r²SCAN+rVV10 run on CoVSe3 (space group Ama2) finished: E_f = -0.53 eV/atom
DFT-r2SCAN run on Cs2Cu2CrS4 (space group P4_2/mcm) finished: E_f = -0.95 eV/atom
DFT-r2SCAN run on Sc4AuGaO (space group Cmcm) finished: E_f = -1.39 eV/atom
DFT-r2SCAN run on GaAlBi (space group P2_1/m) finished: E_f = 0.14 eV/atom
r²SCAN+rVV10 run on CsTiPS5 (space group P-1) finished: E_f = -1.12 eV/atom
r²SCAN+rVV10 run on Rb2LiInAs2 (space group Ibam) finished: E_f = -0.70 eV/atom
DFT-r2SCAN run on CsOsTeO6 (space group Imma) finished: E_f = -1.34 eV/atom
r²SCAN+rVV10 run on NaCmBr4 (space group P-1) finished: E_f = -1.95 eV/atom